2H β-GaSe, neutral selenium vacancy defect, Se-rich limit, 32-atom supercell
functional: LDA
remark: doubtful: it includes the strain energy of another functional's geometry
defect formation energy: 3.07 eV